Calculations on reacted HCOOH (split into CH2O (on Ta) and O (on Ta)) on bare θ-TaN(0001), ending in Ta (coverage 1.12 per nm²) with r2SCAN on r2SCAN+rVV10 geometries (remark: the surface is metastable, as it has a lower form; other products may be lower) yield a Φ_(surface+adsorbate) of 4.78 eV.
Calculations on intact adsorbed Mo(C6H6)2 on clean W(110) (coverage 0.88 per nm²) with r2SCAN on r2SCAN+rVV10 geometries (remark: partly dissociated, with a bond stretched by over 18%) yield a Φ_(surface+adsorbate) of 3.31 eV.